{"formula": "SnBr3 + I⁻ channel of DEA to gaseous SnBr3I", "xc": "ωB97M-V//ωB97X-D3(BJ)", "remark": "not checked against measurements", "0 K thermochemical threshold energy [eV]": -0.65}
{"formula": "gas-phase dissociative ionization e⁻ + SnCl3(SMe) → SnCl2(SMe) + Cl⁺ + 2 e⁻", "xc": "PBE0-D3(BJ)//ωB97X-D3(BJ)", "remark": "not checked against measurements", "0 K thermochemical threshold energy [eV]": 16.47}
{"formula": "gas-phase dissociative ionization e⁻ + BCl(NEt2) → BCl⁺ + NEt2 + 2 e⁻", "xc": "r²SCAN-D4//ωB97X-D3(BJ)", "remark": "not checked against measurements", "0 K thermochemical threshold energy [eV]": 13.36}
{"formula": "gas-phase electron-impact dissociative ionization NbCl4 + e⁻ → Cl⁺ + NbCl3 + 2e⁻", "xc": "r²SCAN-D4//ωB97X-D3(BJ)", "remark": "not checked against measurements", "0 K thermochemical threshold energy [eV]": 17.28}
{"formula": "InCl2 + Br⁻ channel of DEA to gaseous InCl2Br", "xc": "ωB97M-V//ωB97X-D3(BJ)", "remark": "not checked against measurements", "0 K thermochemical threshold energy [eV]": -0.10}
{"formula": "gas-phase dissociative ionization e⁻ + TaMe → Ta + CH3⁺ + 2 e⁻", "xc": "CCSD(T)//ωB97X-D3(BJ)", "remark": "not checked against measurements; an atom's spin-orbit lowering may be too small", "0 K thermochemical threshold energy [eV]": 12.25}
{"formula": "Cl⁻ + AsFCl⁺ ion-pair channel of gas-phase AsFCl2 under electron impact", "xc": "ωB97M-V//ωB97X-D3(BJ)", "remark": "not checked against measurements", "0 K thermochemical threshold energy [eV]": 8.50}
{"formula": "gas-phase ion-pair formation e⁻ + MoCpH2 → MoCpH⁺ + H⁻ + e⁻", "xc": "CCSD(T)//ωB97X-D3(BJ)", "remark": "not checked against measurements", "0 K thermochemical threshold energy [eV]": 8.43}
{"formula": "gas-phase dissociative ionization e⁻ + Ti(OiPr)2 → Ti(OiPr)⁺ + OiPr + 2 e⁻", "xc": "r²SCAN-D4//ωB97X-D3(BJ)", "remark": "not checked against measurements", "0 K thermochemical threshold energy [eV]": 10.79}
{"formula": "dissociative (e,2e) ionization of gas-phase Nb(OH)4 to OH⁺ and neutral Nb(OH)3", "xc": "r²SCAN-D4//ωB97X-D3(BJ)", "remark": "not checked against measurements; a ground state's spin is unsure", "0 K thermochemical threshold energy [eV]": 17.73}
{"formula": "the gas-phase dissociative ionization e⁻ + CF3OO → CF3 + O2⁺ + 2 e⁻", "case": "parent molecule: trifluoromethylperoxyl radical", "xc": "B2GP-PLYP-D3(BJ)//ωB97X-D3(BJ)", "remark": "not checked against measurements", "0 K thermochemical threshold energy [eV]": 13.62}
{"formula": "gas-phase dissociative ionization e⁻ + NiF(dmamp) → Ni(dmamp) + F⁺ + 2 e⁻", "case": "dmamp: 1-dimethylamino-2-methyl-2-propoxo", "xc": "r²SCAN-D4//ωB97X-D3(BJ)", "remark": "not checked against measurements", "0 K thermochemical threshold energy [eV]": 23.04}
{"formula": "gas-phase dissociative electron attachment e⁻ + AlH2(nPr) → AlH2⁻ + nPr", "xc": "r²SCAN-D4//ωB97X-D3(BJ)", "remark": "not checked against measurements", "0 K thermochemical threshold energy [eV]": 2.04}
{"formula": "gas-phase dissociative ionization e⁻ + SnMeI3 → SnMeI2⁺ + I + 2 e⁻", "xc": "ωB97M-V//ωB97X-D3(BJ)", "remark": "not checked against measurements", "0 K thermochemical threshold energy [eV]": 9.76}
{"formula": "gas-phase dissociative ionization e⁻ + FeCpH(CO)2 → FeCp(CO)2 + H⁺ + 2 e⁻", "xc": "ωB97M-V//ωB97X-D3(BJ)", "remark": "not checked against measurements", "0 K thermochemical threshold energy [eV]": 16.06}
{"formula": "the gas-phase dissociative ionization e⁻ + Cu(nacnac)(CO) → Cu(CO)⁺ + nacnac + 2 e⁻", "case": "nacnac: N,N'-dimethyl-2,4-pentanediiminato", "xc": "B2GP-PLYP-D3(BJ)//ωB97X-D3(BJ)", "remark": "not checked against measurements; spin-contaminated", "0 K thermochemical threshold energy [eV]": 11.52}
{"formula": "reaction MoO2(OH)2(g) + e⁻ → MoO2(OH)⁺(g) + OH(g) + 2e⁻", "xc": "ωB97M-V//ωB97X-D3(BJ)", "remark": "not checked against measurements", "0 K thermochemical threshold energy [eV]": 13.58}
{"formula": "the gas-phase dissociative electron attachment e⁻ + FeF2(CO)3 → FeF(CO)3⁻ + F", "xc": "r²SCAN-D4//ωB97X-D3(BJ)", "remark": "not checked against measurements", "0 K thermochemical threshold energy [eV]": 0.35}
{"formula": "F-loss channel forming C2F4⁻ in DEA to gaseous C2F5", "case": "parent molecule: pentafluoroethyl radical", "xc": "r²SCAN-D4//ωB97X-D3(BJ)", "remark": "not checked against measurements", "0 K thermochemical threshold energy [eV]": 3.22}
{"formula": "the gas-phase ion-pair formation e⁻ + Mg(SiH3)Cl → Mg(SiH3)⁺ + Cl⁻ + e⁻", "xc": "PBE0-D3(BJ)//ωB97X-D3(BJ)", "remark": "not checked against measurements", "0 K thermochemical threshold energy [eV]": 7.75}
{"formula": "gas-phase dissociative ionization e⁻ + CF3CH2 → CH2=CF2 + F⁺ + 2 e⁻", "case": "parent molecule: 2,2,2-trifluoroethyl radical", "xc": "B2GP-PLYP-D3(BJ)//ωB97X-D3(BJ)", "remark": "not checked against measurements", "0 K thermochemical threshold energy [eV]": 19.97}
{"formula": "gas-phase dissociative electron attachment e⁻ + BMe2(NSi2H6) → BMe2⁻ + NSi2H6", "xc": "ωB97M-V//ωB97X-D3(BJ)", "remark": "not checked against measurements", "0 K thermochemical threshold energy [eV]": 5.76}
{"formula": "the gas-phase ion-pair formation e⁻ + SeH(NMe2) → Se(NMe2)⁺ + H⁻ + e⁻", "xc": "ωB97M-V//ωB97X-D3(BJ)", "remark": "not checked against measurements", "0 K thermochemical threshold energy [eV]": 9.71}
{"formula": "the gas-phase dissociative electron attachment e⁻ + ZrEt → Zr⁻ + C2H5", "xc": "PBE0-D3(BJ)//ωB97X-D3(BJ)", "remark": "not checked against measurements; a ground state's spin is unsure; an atom's spin-orbit lowering may be too small", "0 K thermochemical threshold energy [eV]": 1.87}